α-cristobalite SiO$_{2}$(101) with a surface NH$_{2}$ density of 4.9 nm⁻², band of the antisymmetric Si-N stretch of NH bonded to two Si (one mode per cell) at the reacting site after the step N-H* + SiMe3(NMe2) → N-SiMe3* + HNMe2, 1.6 nm² cell; r²SCAN+rVV10 (remark: not checked against measurements; one of several forms of this termination; the product may have lower forms); I$_{IR}$ per cell (E ⊥ surface): 130 km/mol
otherwise H-covered Si(001)-2×1, band of the Ge-H stretch of GeH2 bonded to two Si (the higher in wavenumber of 2 such; one mode per cell) at the reacting site before the step Cl* + H* → HCl(g) (with one atom from each of two neighbouring top atoms that aren't dimerised (GeH-Cl and GeH-H); each site atom also has an outer H), 2.4 nm² cell; r²SCAN+rVV10 (remark: not checked against measurements; this method's intensities are noisy on Si and Ge, and weak ones by twofold or more); I$_{IR}$ per cell (E ⊥ surface): 2.6 km/mol